When a (010)-oriented monoclinic Ni3Cu surface (C2/m) (slab thickness = 4.9 Å) is calculated with HISS (remark: doubtful: the run may have ended in a false, metastable or unconverged electronic or spin state), the net magnetic moment is 0.69 μB/atom.

We ran hybrid DFT (HSE06) on rhombohedral FeRh4Si2 (R-3m) and found that its net magnetic moment is 0.64 μB/atom.